Computed values

Task: estimate the r2SCAN meta-GGA result for monoclinic Cu$_{2}$Ag$_{2}$AuZn$_{2}$ in C2/m.
Answer: principal EFG component V$_{zz}$ at the Cu site -0.36 ×10²¹ V/m², Cu quadrupolar asymmetry parameter η$_{Q}$ 0.57, magnitude of the Cu quadrupole coupling constant 1.91 MHz, frequency of the uppermost Cu NQR line 1.01 MHz, principal EFG component V$_{zz}$ at the Ag site 3.27 ×10²¹ V/m² and Ag quadrupolar asymmetry parameter η$_{Q}$ 0.25

Task: estimate the r2SCAN meta-GGA result for tetragonal Pd$_{3}$AgAu$_{4}$ in I4/mmm.
Answer: principal EFG component V$_{zz}$ at the Ag site 0.61 ×10²¹ V/m² and Ag quadrupolar asymmetry parameter η$_{Q}$ 0.00

Task: estimate the r²SCAN+rVV10 result for monoclinic Rb$_{2}$Li$_{2}$CeTe$_{4}$ in C2/m.
Answer: principal EFG component V$_{zz}$ at the Rb site -1.31 ×10²¹ V/m², Rb quadrupolar asymmetry parameter η$_{Q}$ 0.03, magnitude of the Rb quadrupole coupling constant 4.23 MHz, frequency of the uppermost Rb NQR line 2.12 MHz, principal EFG component V$_{zz}$ at the Li site -0.031 ×10²¹ V/m² and Li quadrupolar asymmetry parameter η$_{Q}$ 0.34

Task: estimate the r²SCAN+rVV10 result for SiCl3F in Pnma.
Answer: principal EFG component V$_{zz}$ at the Si site -0.28 ×10²¹ V/m², Si quadrupolar asymmetry parameter η$_{Q}$ 0.05, principal EFG component V$_{zz}$ at the F site 11.2 ×10²¹ V/m² and F quadrupolar asymmetry parameter η$_{Q}$ 0.04

Q: What does r²SCAN+rVV10 give for orthorhombic KTl$_{3}$Br$_{4}$ in Cmmm?
A: The principal EFG component V$_{zz}$ at the K site is 0.027 ×10²¹ V/m², the K quadrupolar asymmetry parameter η$_{Q}$ is 0.49, the magnitude of the K quadrupole coupling constant is 0.039 MHz and the frequency of the uppermost K NQR line is 0.020 MHz.

Task: estimate the r²SCAN+rVV10 result for orthorhombic RbLuCuTe$_{3}$ in Cmcm.
Answer: principal EFG component V$_{zz}$ at the Rb site -1.82 ×10²¹ V/m², Rb quadrupolar asymmetry parameter η$_{Q}$ 0.87, magnitude of the Rb quadrupole coupling constant 5.86 MHz, frequency of the uppermost Rb NQR line 3.28 MHz, principal EFG component V$_{zz}$ at the Lu site -6.52 ×10²¹ V/m² and Lu quadrupolar asymmetry parameter η$_{Q}$ 0.58

Q: What does r2SCAN meta-GGA give for cubic YCo$_{4}$Al in F$\bar{4}$3m?
A: The principal EFG component V$_{zz}$ at the Y site is 0.00 ×10²¹ V/m², the principal EFG component V$_{zz}$ at the Co site is -2.76 ×10²¹ V/m², the Co quadrupolar asymmetry parameter η$_{Q}$ is 0.00, the magnitude of the Co quadrupole coupling constant is 28.1 MHz, the frequency of the uppermost Co NQR line is 6.02 MHz and the principal EFG component V$_{zz}$ at the Al site is 0.00 ×10²¹ V/m².

Task: estimate the r²SCAN+rVV10 result for orthorhombic CsCuZnTe$_{2}$ in Cmme.
Answer: principal EFG component V$_{zz}$ at the Cs site 1.82 ×10²¹ V/m², Cs quadrupolar asymmetry parameter η$_{Q}$ 0.40, magnitude of the Cs quadrupole coupling constant 0.151 MHz, frequency of the uppermost Cs NQR line 0.032 MHz, principal EFG component V$_{zz}$ at the Cu site -8.98 ×10²¹ V/m² and Cu quadrupolar asymmetry parameter η$_{Q}$ 0.24

Q: What does r2SCAN meta-GGA give for orthorhombic Ba$_{6}$Au$_{5}$As in Immm?
A: The principal EFG component V$_{zz}$ at the As site is -0.72 ×10²¹ V/m², the As quadrupolar asymmetry parameter η$_{Q}$ is 0.20, the magnitude of the As quadrupole coupling constant is 5.38 MHz and the frequency of the uppermost As NQR line is 2.71 MHz.

Q: What does r²SCAN+U give for V3O5F in P-1?
A: The principal EFG component V$_{zz}$ at the F site is -8.38 ×10²¹ V/m² and the F quadrupolar asymmetry parameter η$_{Q}$ is 0.39.

Task: estimate the r²SCAN+U result for Na3Cr(AsO4)(CO3) in P21/m.
Answer: principal EFG component V$_{zz}$ at the As site -2.99 ×10²¹ V/m², As quadrupolar asymmetry parameter η$_{Q}$ 0.05, magnitude of the As quadrupole coupling constant 22.5 MHz and frequency of the uppermost As NQR line 11.3 MHz

Task: estimate the r²SCAN+rVV10 result for orthorhombic Cs$_{2}$LiPS$_{4}$ in Fddd.
Answer: principal EFG component V$_{zz}$ at the Cs site 11.0 ×10²¹ V/m², Cs quadrupolar asymmetry parameter η$_{Q}$ 0.74, magnitude of the Cs quadrupole coupling constant 0.910 MHz, frequency of the uppermost Cs NQR line 0.184 MHz, principal EFG component V$_{zz}$ at the Li site -0.011 ×10²¹ V/m² and Li quadrupolar asymmetry parameter η$_{Q}$ 0.52